{"compound": "BN", "space_group": "F-43m", "system": "Pd on B's site", "method": "HSE06", "remark": "a charge may not be stable", "lowest stable net charge [e]": -3}
{"compound": "amorphous Y2Si2O7", "system": "one Kr atom", "method": "rev-vdW-DF2 on r2SCAN+rVV10 geometries", "remark": "not checked against measurements; a learned potential made the glass", "energy of solution at the energetically preferred site (w.r.t. the free gas, negative means bound, median of 5 model cells) [eV]": 0.91}
{"compound": "F diffusion toward the bulk at the Si-terminated TaSi2(10-12) surface", "system": "10 F adatoms per cell (9.8 per nm²), the least tightly bound one going from its lowest-energy adsorbed state to its lowest-energy absorbed state up to 2.15 Å deep, the rest staying on the surface", "method": "r2SCAN+rVV10 + harmonic transition-state theory on rescaled rev-vdW-DF2 geometries and vibrations", "remark": "not checked against measurements; the layer reconstructs the surface, and other reconstructions may be lower; metastable, as a structure with a displaced host atom lies lower; a lower minimum on the outer side makes the barrier from there higher; the saddle leads to a state with another adatom moved", "log₁₀ rate constant (s⁻¹) at 200 °C": -23.4, "log₁₀ rate constant (s⁻¹) at 300 °C": -17.1, "log₁₀ rate constant (s⁻¹) at 400 °C": -12.7}
{"compound": "Ge-for-Ta substitution in amorphous Ir45Ta55", "system": "site-averaged", "method": "r2SCAN", "remark": "this method missed its lab check; a learned potential made the glass; some hops end in hardly any well; only 2 sites gave a value; sites were chosen for an easy hop of the host's atom", "ΔQ relative to Ta self-diffusion (ΔEm − Eb, vacancy mechanism, Eb > 0 for attraction) [eV]": 0.15}
{"compound": "substitutionally W-doped MgZnO2 (Pmc21, 12.5% of Zn sites, 2.6×10²¹ cm⁻³)", "system": "long-range-ordered alloy, q = 0 dopant with periodic images, r2SCAN lattice of the undoped host, site point group m, no SOC", "method": "TASK on r2SCAN geometries", "remark": "not checked against measurements; the host is distorted throughout the cell; another form is close in energy, and other methods may prefer it; the valence band edge is ill-defined", "calculated mean height above the valence band edge of the minority-spin impurity band in the forbidden gap [eV]": 1.80, "calculated minority-spin in-gap impurity band minimum (energy above the VBM) [eV]": 1.38, "calculated in-gap IB maximum, E_max − Ev (minority spin) [eV]": 1.98, "electron filling of the in-gap impurity band (minority spin) [%]": 100, "W contribution to the minority-spin impurity band in the band gap [%]": 2, "proportion of the impurity-induced minority-spin gap states on the tungsten atom's nearest neighbours [%]": 2}
{"compound": "bare Ir(111)", "system": "C atom (in C10H9Co2O4; bonded to 3 H and C; one of 3 alike) of reacted dicobalt hexacarbonyl tert-butylacetylene (split into C10H9Co2O4 (on Ir), 2 × CO (on Ir) and H (on Ir)), coverage 0.63 per nm²", "method": "r2SCAN ΔSCF on r2SCAN+rVV10 geometries", "remark": "not checked against measurements; other products may be lower", "initial-state part of the C 1s shift (relative to C bonded to 3 H and C in gaseous CCTBA, after adding the adsorbate-free surface's work function) [eV]": 0.23}
{"compound": "β-Ga2O3", "space_group": "No. 12", "system": "(Zn_Ga + V_O) complex, charge 0, spin 1/2, on the O site with 3 Ga at a mean 1.91 Å and the Ga site with 6 O at a mean 2.00 Å, about C1 symmetry, nucleus: Ga with 3 O at 1.84 to 1.88 Å, with the most spin", "method": "HSE06", "remark": "this charge is never the stable one", "⁶⁹Ga quadrupole coupling constant [MHz]": 18.1, "quadrupole asymmetry parameter": 0.60, "local spin population from Voronoi analysis [electrons]": 0.473, "PAW-sphere s spin population of the atom [electrons]": 0.128, "p contribution to the site's PAW-sphere spin magnetisation [electrons]": 0.122, "Nd↑ − Nd↓ in the atom's PAW sphere [electrons]": 0.006}
{"compound": "GaP", "system": "(N_P + V_Ga) complex, charge -1, spin 1, about C3v symmetry, nucleus: Ga with 4 P at 2.36 to 2.37 Å, 4.64 Å from the atom with the most spin, mean of 3 alike", "method": "HSE06", "remark": "the isotropic part lacks core polarization", "smallest-magnitude principal value of the ⁶⁹Ga hyperfine tensor [MHz]": -4.60, "intermediate-magnitude principal value of the ⁶⁹Ga hyperfine tensor [MHz]": -4.77, "⁶⁹Ga A-tensor eigenvalue of largest magnitude [MHz]": -5.07}
{"compound": "the gas-phase dissociative electron attachment e⁻ + YCl2(NEt2) → YCl(NEt2) + Cl⁻", "method": "r2SCAN-D4//ωB97X-D3(BJ)", "remark": "not checked against measurements", "thermodynamic energy threshold E_thr at 0 K [eV]": 1.76}
{"compound": "Ge(100)-(2×1), with one H on each dimer atom", "system": "band of the scissor of CH2 bonded to C and N (mixed with the antisymmetric deformation of CH3 bonded to N; one mode per cell) at the reacting site after the step Ge-H* + Hf(NEtMe)4 → Ge-NEtMe* + HfH(NEtMe)3, 1.3 nm² cell", "method": "r2SCAN+rVV10", "remark": "the product may have lower forms", "ω_harm [1/cm]": 1458, "harmonic freq. (deuterated, H → D) [1/cm]": 1051}
{"compound": "gaseous NbF4(OtBu)", "system": "name: (tert-butoxo)tetrafluoroniobium", "method": "binary-encounter-Bethe (BEB) theory on G0W0 levels//ωB97X-D3(BJ)", "remark": "not checked against measurements", "electron-impact total ionization cross section (TICS) at 15 eV [Å²]": 0.685, "electron-impact total ionization cross section (TICS) at 20 eV [Å²]": 4.49, "electron-impact total ionization cross section (TICS) at 30 eV [Å²]": 11.1, "electron-impact total ionization cross section (TICS) at 50 eV [Å²]": 17.6, "electron-impact total ionization cross section (TICS) at 70 eV [Å²]": 19.9, "electron-impact total ionization cross section (TICS) at 100 eV [Å²]": 20.5}
{"compound": "amorphous Na2Si2O5", "system": "one triplet O2 molecule, at one cell's lowest site, centred 2.87 Å from the nearest atom of the undisturbed glass, closest contact O to Na 2.55 Å", "method": "PBE0-D3(BJ) on r2SCAN+rVV10 geometries", "remark": "not checked against measurements; a learned potential made the glass; bonds of the glass change; the search can miss sites where the gas takes an electron or reacts", "solution energy E_sol (gas-phase reference, negative = bound) [eV]": -0.17}